Relaxed structures from a DFT study of these cases:
- trimethylindium adsorbed on a full inhibitor layer of aniline (bound by aniline → C6H6N* + ½ H2; 4.5 per nm²) on bare TiN(100)
- the reaction InMe3 → InMe2* + Me* (InMe3 = trimethylindium) at a full inhibitor layer of aniline (bound by aniline → C6H6N* + ½ H2; 4.5 per nm²) on bare TiN(100)
- the reaction [C6H6N]* + InMe3 → Me* + [C6H6N]InMe2 (InMe3 = trimethylindium) at a full inhibitor layer of aniline (bound by aniline → C6H6N* + ½ H2; 4.5 per nm²) on bare TiN(100)
- trimethylindium adsorbed on a full inhibitor layer of aniline (bound by aniline → C6H6N* + ½ H2; 4.5 per nm²), less one molecule per cell, on bare TiN(100)
- the reaction InMe3 → InMe2* + Me* (InMe3 = trimethylindium) at a full inhibitor layer of aniline (bound by aniline → C6H6N* + ½ H2; 4.5 per nm²), less one molecule per cell, on bare TiN(100)
- the reaction [C6H6N]* + InMe3 → Me* + [C6H6N]InMe2* (InMe3 = trimethylindium) at a full inhibitor layer of aniline (bound by aniline → C6H6N* + ½ H2; 4.5 per nm²), less one molecule per cell, on bare TiN(100)

They can include metastable forms and reference structures, such as a clean host or a free molecule. Learned potentials proposed many of the starting structures, and made any amorphous part.

A slab (C45H51InN87Ti80), relaxed in r2SCAN+rVV10 with the first 80 atoms held:
264
Lattice="13.3585 0 0 0 13.3585 0 0 0 30" pbc="T T F"
N 0 0 6
N 6.679 0 6
Ti 4.676 0.668 6
Ti 11.355 0.668 6
N 2.672 1.336 6
N 9.351 1.336 6
Ti 0.668 2.004 6
Ti 7.347 2.004 6
N 5.343 2.672 6
N 12.023 2.672 6
Ti 3.34 3.34 6
Ti 10.019 3.34 6
N 1.336 4.008 6
N 8.015 4.008 6
Ti 6.011 4.676 6
Ti 12.691 4.676 6
N 4.008 5.343 6
N 10.687 5.343 6
Ti 2.004 6.011 6
Ti 8.683 6.011 6
N 0 6.679 6
N 6.679 6.679 6
Ti 4.676 7.347 6
Ti 11.355 7.347 6
N 2.672 8.015 6
N 9.351 8.015 6
Ti 0.668 8.683 6
Ti 7.347 8.683 6
N 5.343 9.351 6
N 12.023 9.351 6
Ti 3.34 10.019 6
Ti 10.019 10.019 6
N 1.336 10.687 6
N 8.015 10.687 6
Ti 6.011 11.355 6
Ti 12.691 11.355 6
N 4.008 12.023 6
N 10.687 12.023 6
Ti 2.004 12.691 6
Ti 8.683 12.691 6
Ti 0 0 8.112
Ti 6.679 0 8.112
N 4.676 0.668 8.112
N 11.355 0.668 8.112
Ti 2.672 1.336 8.112
Ti 9.351 1.336 8.112
N 0.668 2.004 8.112
N 7.347 2.004 8.112
Ti 5.343 2.672 8.112
Ti 12.023 2.672 8.112
N 3.34 3.34 8.112
N 10.019 3.34 8.112
Ti 1.336 4.008 8.112
Ti 8.015 4.008 8.112
N 6.011 4.676 8.112
N 12.691 4.676 8.112
Ti 4.008 5.343 8.112
Ti 10.687 5.343 8.112
N 2.004 6.011 8.112
N 8.683 6.011 8.112
Ti 0 6.679 8.112
Ti 6.679 6.679 8.112
N 4.676 7.347 8.112
N 11.355 7.347 8.112
Ti 2.672 8.015 8.112
Ti 9.351 8.015 8.112
N 0.668 8.683 8.112
N 7.347 8.683 8.112
Ti 5.343 9.351 8.112
Ti 12.023 9.351 8.112
N 3.34 10.019 8.112
N 10.019 10.019 8.112
Ti 1.336 10.687 8.112
Ti 8.015 10.687 8.112
N 6.011 11.355 8.112
N 12.691 11.355 8.112
Ti 4.008 12.023 8.112
Ti 10.687 12.023 8.112
N 2.004 12.691 8.112
N 8.683 12.691 8.112
N 0.004 0.007 10.24
Ti 4.705 0.657 10.237
Ti 11.368 0.688 10.216
N 9.35 1.328 10.238
Ti 0.652 2.038 10.244
Ti 7.346 2.006 10.241
N 12.017 2.675 10.247
Ti 3.332 3.35 10.232
Ti 10.023 3.343 10.234
Ti 6.041 4.669 10.239
Ti 12.697 4.659 10.246
N 10.678 5.344 10.246
Ti 1.965 6.004 10.231
Ti 8.631 5.991 10.231
Ti 4.712 7.316 10.234
Ti 11.38 7.329 10.214
N 2.684 8.008 10.234
N 9.354 8.004 10.234
Ti 0.677 8.694 10.211
Ti 7.347 8.694 10.21
N 5.334 9.355 10.238
N 12.015 9.35 10.232
Ti 3.311 10.04 10.22
Ti 9.989 10.035 10.21
N 8.015 10.684 10.247
Ti 12.729 11.34 10.221
Ti 6.046 11.368 10.226
N 4.014 12.026 10.246
N 10.691 12.027 10.241
Ti 1.996 12.684 10.239
Ti 8.646 12.674 10.215
N 6.682 0.004 10.259
N 2.673 1.338 10.257
N 5.343 2.672 10.255
N 1.335 4.012 10.257
N 8.021 3.995 10.263
N 4.007 5.341 10.253
N 6.679 6.68 10.257
N 13.354 6.682 10.265
N 1.341 10.69 10.256
Ti 9.351 1.329 12.222
Ti 10.689 5.343 12.242
Ti 2.683 8.008 12.206
Ti 9.35 8.023 12.21
Ti 5.345 9.349 12.212
Ti 12.024 9.352 12.216
Ti 10.685 12.015 12.225
Ti 0.004 13.341 12.236
N 11.348 0.638 12.311
N 4.669 0.656 12.341
Ti 2.676 1.379 12.268
N 0.674 2.001 12.343
N 7.36 1.991 12.342
Ti 5.349 2.651 12.293
N 3.347 3.342 12.284
N 10.026 3.326 12.349
N 6.01 4.674 12.323
Ti 4.006 5.317 12.272
N 8.694 6.021 12.334
N 11.311 7.35 12.3
N 0.687 8.698 12.271
N 7.341 8.698 12.266
N 3.361 10.009 12.346
N 10.033 10.007 12.329
N 6.01 11.336 12.323
Ti 3.99 12.033 12.251
N 8.713 12.68 12.333
Ti 1.28 4.077 12.374
N 12.668 4.69 12.373
N 2.003 6.034 12.355
N 4.674 7.347 12.38
N 12.683 11.357 12.36
N 2.007 12.697 12.371
Ti 12.013 2.626 12.477
Ti 8.031 3.987 12.53
Ti 6.667 6.698 12.486
Ti 13.339 6.732 12.456
Ti 1.334 10.691 12.512
Ti 8.051 10.66 12.53
Ti 6.68 13.327 12.528
N 13.13 7.35 14.42
H 4.943 11.388 14.424
N 6.745 0.012 14.495
N 7.997 4.034 14.507
N 6.978 6.855 14.474
N 1.342 10.469 14.516
N 8.014 10.486 14.488
H 10.626 11.139 14.501
H 9.43 1.808 14.642
C 12.057 2.191 14.622
H 7.967 6.685 14.646
H 0.12 8.295 14.556
H 0.509 3.299 14.674
N 1.125 4.111 14.693
H 7.475 4.877 14.745
H 11.916 5.007 14.712
H 0.851 13.078 14.669
H 7.476 0.632 14.84
H 11.415 1.332 14.82
H 4.476 7.78 14.783
H 1.695 9.552 14.781
H 7.1 10.172 14.808
H 13.046 1.855 14.948
C 2.411 3.663 14.944
C 2.701 2.291 15.039
C 3.466 4.592 15.047
H 1.887 1.577 15.099
C 4.012 1.858 15.091
H 6.087 2.428 15.147
C 5.068 2.775 15.057
C 4.776 4.143 15.102
H 3.235 5.652 15.1
H 4.21 0.801 15.168
H 5.572 4.872 15.177
H 11.732 2.985 15.298
C 12.232 7.044 15.386
C 5.029 11.899 15.379
C 11.691 5.731 15.493
C 10.131 11.184 15.469
C 6.017 12.888 15.547
C 9.058 2.154 15.603
C 8.302 3.336 15.64
C 6.425 7.394 15.614
C 8.776 10.819 15.577
C 0.789 12.56 15.623
C 5.091 7.841 15.675
C 1.041 11.178 15.652
H 1.76 7.283 16.247
H 12.189 9.008 16.29
H 3.463 10.766 16.263
C 11.822 7.989 16.361
C 4.216 11.518 16.434
C 10.821 5.395 16.546
H 11.924 11.754 16.472
H 10.439 4.383 16.609
C 10.885 11.487 16.592
H 10.034 0.587 16.688
H 0.345 0.972 16.736
In 0.447 4.969 16.674
C 6.179 0.067 16.841
C 9.436 1.488 16.759
H 8.231 7.166 16.756
C 7.193 7.478 16.793
C 0.541 13.268 16.789
C 7.882 3.785 16.915
C 4.566 8.323 16.866
H 3.537 8.654 16.895
C 1.01 10.548 16.916
C 8.217 10.795 16.872
H 6.943 0.816 17.004
H 7.287 4.691 16.982
H 1.197 9.48 16.969
H 7.171 10.53 16.982
C 1.603 6.708 17.16
C 10.972 7.636 17.386
H 12.418 2.728 17.478
C 10.48 6.328 17.506
H 2.567 6.427 17.581
C 4.36 12.085 17.693
C 13.189 3.338 17.945
H 1.054 7.312 17.883
C 10.318 11.451 17.862
C 5.362 13.034 17.885
C 9.043 1.965 18.005
C 6.653 7.952 17.975
C 5.328 8.379 18.026
C 8.974 11.105 17.987
C 0.526 12.634 18.025
C 8.252 3.113 18.066
H 10.676 8.398 18.101
C 0.761 11.262 18.075
H 0.693 2.717 18.194
H 9.824 6.052 18.323
H 3.704 11.79 18.503
H 10.917 11.697 18.731
H 5.504 0.127 18.862
H 9.334 1.44 18.906
H 12.793 3.767 18.867
H 7.278 8.005 18.859
H 4.903 8.762 18.945
H 0.33 13.199 18.928
H 7.921 3.493 19.027
H 0.747 10.739 19.025
H 8.504 11.083 18.964

A slab (C45H51InN87Ti80), relaxed in r2SCAN+rVV10 with the first 80 atoms held:
264
Lattice="13.3585 0 0 0 13.3585 0 0 0 30" pbc="T T F"
N 0 0 6
N 6.679 0 6
Ti 4.676 0.668 6
Ti 11.355 0.668 6
N 2.672 1.336 6
N 9.351 1.336 6
Ti 0.668 2.004 6
Ti 7.347 2.004 6
N 5.343 2.672 6
N 12.023 2.672 6
Ti 3.34 3.34 6
Ti 10.019 3.34 6
N 1.336 4.008 6
N 8.015 4.008 6
Ti 6.011 4.676 6
Ti 12.691 4.676 6
N 4.008 5.343 6
N 10.687 5.343 6
Ti 2.004 6.011 6
Ti 8.683 6.011 6
N 0 6.679 6
N 6.679 6.679 6
Ti 4.676 7.347 6
Ti 11.355 7.347 6
N 2.672 8.015 6
N 9.351 8.015 6
Ti 0.668 8.683 6
Ti 7.347 8.683 6
N 5.343 9.351 6
N 12.023 9.351 6
Ti 3.34 10.019 6
Ti 10.019 10.019 6
N 1.336 10.687 6
N 8.015 10.687 6
Ti 6.011 11.355 6
Ti 12.691 11.355 6
N 4.008 12.023 6
N 10.687 12.023 6
Ti 2.004 12.691 6
Ti 8.683 12.691 6
Ti 0 0 8.112
Ti 6.679 0 8.112
N 4.676 0.668 8.112
N 11.355 0.668 8.112
Ti 2.672 1.336 8.112
Ti 9.351 1.336 8.112
N 0.668 2.004 8.112
N 7.347 2.004 8.112
Ti 5.343 2.672 8.112
Ti 12.023 2.672 8.112
N 3.34 3.34 8.112
N 10.019 3.34 8.112
Ti 1.336 4.008 8.112
Ti 8.015 4.008 8.112
N 6.011 4.676 8.112
N 12.691 4.676 8.112
Ti 4.008 5.343 8.112
Ti 10.687 5.343 8.112
N 2.004 6.011 8.112
N 8.683 6.011 8.112
Ti 0 6.679 8.112
Ti 6.679 6.679 8.112
N 4.676 7.347 8.112
N 11.355 7.347 8.112
Ti 2.672 8.015 8.112
Ti 9.351 8.015 8.112
N 0.668 8.683 8.112
N 7.347 8.683 8.112
Ti 5.343 9.351 8.112
Ti 12.023 9.351 8.112
N 3.34 10.019 8.112
N 10.019 10.019 8.112
Ti 1.336 10.687 8.112
Ti 8.015 10.687 8.112
N 6.011 11.355 8.112
N 12.691 11.355 8.112
Ti 4.008 12.023 8.112
Ti 10.687 12.023 8.112
N 2.004 12.691 8.112
N 8.683 12.691 8.112
N -0.001 0.005 10.24
Ti 4.705 0.651 10.217
Ti 11.365 0.691 10.22
N 9.352 1.331 10.242
Ti 0.649 2.036 10.232
Ti 7.351 2.003 10.223
N 5.338 2.678 10.242
Ti 6.045 4.686 10.229
N 4.009 5.343 10.243
Ti 1.971 5.989 10.229
Ti 8.641 6.001 10.238
Ti 4.714 7.319 10.22
Ti 11.374 7.328 10.234
N 2.681 8.007 10.224
N 9.357 8.007 10.247
Ti 0.672 8.695 10.219
Ti 7.356 8.698 10.218
N 12.014 9.347 10.243
N 5.338 9.36 10.232
Ti 3.309 10.039 10.216
Ti 9.994 10.03 10.214
Ti 12.725 11.336 10.227
Ti 6.046 11.374 10.214
N 4.012 12.024 10.239
N 10.689 12.025 10.247
Ti 1.987 12.677 10.222
Ti 8.643 12.672 10.224
N 6.68 0.006 10.253
N 2.673 1.335 10.252
N 12.011 2.672 10.254
Ti 3.322 3.36 10.253
Ti 10.016 3.356 10.253
N 1.336 4.003 10.269
N 8.021 4.003 10.269
Ti 12.705 4.643 10.253
N 10.683 5.344 10.266
N 6.685 6.689 10.258
N 13.356 6.673 10.25
N 1.337 10.686 10.254
N 8.016 10.686 10.253
Ti 2.675 1.339 12.237
Ti 9.349 1.33 12.222
Ti 5.346 2.656 12.226
Ti 2.68 8.027 12.185
Ti 9.358 8.038 12.239
Ti 12.031 9.343 12.238
Ti 5.348 9.362 12.206
Ti 4 12.024 12.234
Ti 10.694 12.001 12.23
Ti 13.357 13.346 12.233
N 11.343 0.634 12.311
N 4.658 0.669 12.339
N 0.676 1.977 12.33
N 7.355 1.987 12.285
N 5.994 4.686 12.3
Ti 4.009 5.35 12.276
Ti 10.678 5.356 12.28
N 2.017 6.021 12.334
N 4.679 7.37 12.317
N 11.349 7.354 12.331
N 0.681 8.688 12.278
N 7.345 8.713 12.287
N 3.357 10.006 12.338
N 10.039 10.019 12.337
N 5.987 11.362 12.325
N 8.695 12.689 12.339
N 3.35 3.33 12.378
N 9.997 3.336 12.395
N 12.679 4.669 12.39
N 8.69 6.023 12.352
Ti 0.01 6.654 12.365
N 12.689 11.352 12.375
N 2.008 12.698 12.351
Ti 6.647 0.006 12.538
Ti 12.004 2.648 12.482
Ti 1.349 3.976 12.462
Ti 7.983 3.992 12.534
Ti 6.686 6.731 12.503
Ti 1.34 10.7 12.516
Ti 8.028 10.696 12.535
H 3.693 4.753 14.43
H 4.089 6.539 14.388
H 0.586 7.955 14.431
H 4.964 8.857 14.41
N 6.696 0.193 14.485
N 7.456 3.94 14.475
N 6.805 6.874 14.489
N 0.178 7.022 14.486
N 1.478 10.5 14.501
N 7.947 10.501 14.486
C 12.008 2.197 14.615
N 1.153 3.93 14.623
H 6.547 4.387 14.561
H 9.847 12.391 14.581
H 4.194 12.517 14.629
H 3.542 2.66 14.736
H 0.14 3.917 14.716
H 2.029 9.682 14.747
H 0.576 13.001 14.742
H 7.559 0.654 14.768
H 11.265 1.428 14.842
H 7.513 6.219 14.816
H 7.255 9.805 14.755
H 12.987 1.774 14.855
H 9.759 2.818 15.004
H 11.718 5.116 15.046
C 3.733 5.701 14.982
C 12.301 7.193 15.136
H 11.829 3.024 15.309
C 11.425 6.119 15.346
C 5.257 8.522 15.403
H 12.598 9.304 15.412
C 11.915 8.47 15.55
C 9.559 11.977 15.546
C 6.209 7.493 15.552
C 8.528 11.022 15.609
C 4.714 12.635 15.579
C 6.003 13.195 15.615
C 2.97 2.616 15.657
C 1.678 3.155 15.689
C 7.843 3.45 15.697
In 1.696 5.889 15.694
C 1.022 11.099 15.652
C 0.55 12.421 15.662
H 4.442 5.568 15.798
C 9.11 2.872 15.867
C 10.202 6.33 15.98
H 9.55 5.481 16.157
C 10.708 8.668 16.199
H 3.872 9.861 16.321
C 9.84 7.604 16.411
C 4.59 9.069 16.488
H 10.458 9.657 16.554
H 10.991 13.146 16.606
H 6.014 3.972 16.718
H 3.031 11.946 16.698
C 4.043 12.32 16.749
C 10.186 12.429 16.695
H 13.199 0.704 16.818
H 4.568 1.725 16.767
C 3.554 2.1 16.809
C 7.011 3.555 16.83
C 0.166 13.031 16.845
C 6.579 0.054 16.883
H 7.575 0.48 16.934
C 0.967 3.071 16.902
C 6.473 7.079 16.878
H 8.9 7.771 16.921
H 1.407 9.385 16.899
C 1.054 10.413 16.884
C 8.124 10.588 16.889
H 13.322 3.48 16.951
H 7.183 6.273 17.035
H 7.303 9.882 16.966
C 9.547 2.467 17.119
H 10.542 2.049 17.22
C 0.972 6.25 17.699
H 13.263 6.042 17.766
C 4.855 8.632 17.78
C 9.803 11.961 17.948
C 2.854 2.064 18.007
C 1.547 2.534 18.039
H 1.139 7.297 17.961
C 5.811 7.633 17.959
C 8.757 11.043 18.031
C 4.639 12.512 17.99
C 5.913 13.07 18.045
C 7.454 3.144 18.076
C 0.66 11.026 18.061
C 0.219 12.346 18.054
C 8.729 2.604 18.237
H 1.514 5.618 18.401
H 4.338 9.07 18.624
H 10.309 12.307 18.84
H 3.32 1.657 18.895
H 6.792 3.239 18.93
H 4.102 12.254 18.895
H 0.975 2.5 18.96
H 6.039 7.272 18.957
H 0.701 10.469 18.99
H 8.427 10.68 18.998
H 13.28 12.834 18.974
H 6.4 13.239 18.999
H 9.073 2.287 19.214

A slab (C42H42N87Ti80), relaxed in r2SCAN+rVV10 with the first 80 atoms held:
251
Lattice="13.3585 0 0 0 13.3585 0 0 0 27.5" pbc="T T F"
N 0 0 6
N 6.679 0 6
Ti 4.676 0.668 6
Ti 11.355 0.668 6
N 2.672 1.336 6
N 9.351 1.336 6
Ti 0.668 2.004 6
Ti 7.347 2.004 6
N 5.343 2.672 6
N 12.023 2.672 6
Ti 3.34 3.34 6
Ti 10.019 3.34 6
N 1.336 4.008 6
N 8.015 4.008 6
Ti 6.011 4.676 6
Ti 12.691 4.676 6
N 4.008 5.343 6
N 10.687 5.343 6
Ti 2.004 6.011 6
Ti 8.683 6.011 6
N 0 6.679 6
N 6.679 6.679 6
Ti 4.676 7.347 6
Ti 11.355 7.347 6
N 2.672 8.015 6
N 9.351 8.015 6
Ti 0.668 8.683 6
Ti 7.347 8.683 6
N 5.343 9.351 6
N 12.023 9.351 6
Ti 3.34 10.019 6
Ti 10.019 10.019 6
N 1.336 10.687 6
N 8.015 10.687 6
Ti 6.011 11.355 6
Ti 12.691 11.355 6
N 4.008 12.023 6
N 10.687 12.023 6
Ti 2.004 12.691 6
Ti 8.683 12.691 6
Ti 0 0 8.112
Ti 6.679 0 8.112
N 4.676 0.668 8.112
N 11.355 0.668 8.112
Ti 2.672 1.336 8.112
Ti 9.351 1.336 8.112
N 0.668 2.004 8.112
N 7.347 2.004 8.112
Ti 5.343 2.672 8.112
Ti 12.023 2.672 8.112
N 3.34 3.34 8.112
N 10.019 3.34 8.112
Ti 1.336 4.008 8.112
Ti 8.015 4.008 8.112
N 6.011 4.676 8.112
N 12.691 4.676 8.112
Ti 4.008 5.343 8.112
Ti 10.687 5.343 8.112
N 2.004 6.011 8.112
N 8.683 6.011 8.112
Ti 0 6.679 8.112
Ti 6.679 6.679 8.112
N 4.676 7.347 8.112
N 11.355 7.347 8.112
Ti 2.672 8.015 8.112
Ti 9.351 8.015 8.112
N 0.668 8.683 8.112
N 7.347 8.683 8.112
Ti 5.343 9.351 8.112
Ti 12.023 9.351 8.112
N 3.34 10.019 8.112
N 10.019 10.019 8.112
Ti 1.336 10.687 8.112
Ti 8.015 10.687 8.112
N 6.011 11.355 8.112
N 12.691 11.355 8.112
Ti 4.008 12.023 8.112
Ti 10.687 12.023 8.112
N 2.004 12.691 8.112
N 8.683 12.691 8.112
N 13.355 0.003 10.241
Ti 4.707 0.649 10.217
Ti 11.362 0.659 10.233
N 2.68 1.326 10.235
N 9.356 1.334 10.237
Ti 0.674 2.023 10.219
Ti 7.351 1.995 10.219
N 5.338 2.677 10.243
N 12.013 2.677 10.242
Ti 3.31 3.352 10.218
Ti 9.989 3.375 10.24
Ti 6.062 4.68 10.229
Ti 12.726 4.674 10.231
N 4.014 5.341 10.24
Ti 1.971 5.992 10.213
Ti 8.648 6.019 10.246
N 0.001 6.685 10.248
Ti 4.713 7.334 10.217
Ti 11.366 7.337 10.23
N 2.677 8.008 10.234
Ti 0.665 8.696 10.237
Ti 7.354 8.684 10.242
N 5.34 9.358 10.239
Ti 3.313 10.035 10.22
Ti 9.991 10.029 10.238
Ti 12.719 11.336 10.231
Ti 6.047 11.361 10.219
N 4.011 12.021 10.239
Ti 1.975 12.669 10.221
Ti 8.641 12.68 10.222
N 6.677 0.002 10.252
N 1.338 4.003 10.252
N 8.019 4.007 10.259
N 10.687 5.349 10.259
N 6.68 6.685 10.261
N 9.354 8.014 10.26
N 12.012 9.349 10.253
N 1.334 10.681 10.257
N 8.013 10.683 10.259
N 10.686 12.02 10.251
Ti 2.679 1.341 12.212
Ti 9.362 1.335 12.218
Ti 5.344 2.665 12.227
Ti 12.028 2.671 12.229
Ti 3.998 5.337 12.226
Ti 2.675 8.033 12.203
Ti 5.351 9.348 12.23
Ti 4.006 12.014 12.231
Ti 10.692 12.014 12.248
N 4.659 0.67 12.344
N 0.668 1.979 12.339
N 7.353 1.993 12.272
N 3.349 3.33 12.338
N 5.998 4.656 12.342
Ti 10.691 5.377 12.286
N 2.03 6.024 12.308
N 8.678 6.016 12.332
N 4.657 7.342 12.314
N 11.35 7.354 12.275
Ti 9.34 8.039 12.307
N 0.682 8.688 12.337
N 7.333 8.694 12.339
Ti 12.028 9.327 12.277
N 10.02 10.034 12.344
N 5.981 11.36 12.33
N 2.019 12.692 12.314
N 8.687 12.707 12.323
Ti 13.338 13.352 12.256
N 11.35 0.672 12.389
N 10.022 3.345 12.365
N 12.699 4.661 12.354
Ti 0.045 6.632 12.388
N 3.35 10.011 12.352
N 12.677 11.36 12.356
Ti 6.639 0.028 12.543
Ti 8.026 3.987 12.516
Ti 6.644 6.684 12.52
Ti 1.337 10.71 12.515
Ti 8.014 10.719 12.53
Ti 1.356 3.955 12.556
H 1.128 0.052 14.239
H 4.653 8.624 14.283
H 9.825 12.567 14.429
N 6.715 0.228 14.491
N 7.813 3.848 14.5
N 1.468 4.116 14.485
N 0.201 6.711 14.515
N 6.548 6.723 14.504
N 7.903 10.692 14.493
N 1.303 10.76 14.522
H 10.293 2.825 14.596
H 7.641 0.566 14.749
H 0.878 4.95 14.658
H 0.865 7.463 14.691
H 4.133 12.827 14.688
H 6.849 4.057 14.756
H 7.122 10.126 14.822
H 3.202 2.105 14.946
H 7.16 6.006 14.889
C 12.311 7.101 14.883
H 11.562 5.079 15.043
C 11.282 6.127 14.979
C 9.606 7.879 15.038
H 1.52 9.869 14.959
H 9.19 5.761 15.14
C 9.957 6.52 15.06
H 8.574 8.184 15.15
C 11.962 8.46 15.062
C 10.633 8.829 15.124
H 12.743 9.213 15.129
H 10.391 9.874 15.235
C 0.785 13.042 15.2
C 5.095 8.526 15.271
C 9.656 12.111 15.402
C 2.446 4.067 15.454
C 6.035 7.499 15.508
C 0.906 11.662 15.477
C 9.799 2.888 15.558
C 3.321 2.973 15.59
C 8.49 3.402 15.618
C 8.601 11.188 15.558
C 4.662 12.934 15.634
C 6.01 13.336 15.641
H 0.483 1.664 15.939
H 3.888 10.102 16.066
C 0.492 0.608 16.194
H 1.915 5.979 16.281
C 4.599 9.317 16.299
H 11.267 13.173 16.314
C 2.591 5.136 16.365
C 10.445 12.489 16.476
H 11.483 2.131 16.632
C 4.279 2.949 16.593
H 4.92 2.083 16.695
C 10.471 2.51 16.712
C 6.436 7.311 16.85
C 0.654 11.263 16.809
H 2.926 12.466 16.788
C 3.97 12.743 16.821
C 6.632 0.148 16.896
H 7.674 0.449 16.925
C 7.893 3.495 16.891
C 8.334 10.731 16.864
H 6.882 3.881 16.957
H 7.505 10.047 17.014
H 7.156 6.527 17.072
H 0.733 10.21 17.064
C 3.553 5.107 17.359
C 0.272 0.193 17.502
C 4.4 4.011 17.485
C 5.014 9.117 17.609
C 10.19 11.995 17.749
C 0.351 12.189 17.791
C 5.932 8.098 17.869
C 9.117 11.125 17.932
C 9.866 2.608 17.959
C 8.567 3.103 18.034
H 3.64 5.947 18.039
C 4.598 12.919 18.048
C 5.938 13.297 18.074
H 0.061 0.913 18.282
H 5.13 3.973 18.285
H 4.641 9.748 18.405
H 10.812 12.292 18.584
H 0.183 11.842 18.805
H 10.396 2.304 18.853
H 6.269 7.923 18.885
H 8.889 10.744 18.922
H 6.451 0.078 19.019
H 8.071 3.185 18.995
H 4.044 12.774 18.968
